Computed values

- Al3V3Si2B2O16 [No. 1]: HSE06 atomic volume 9 Å³/atom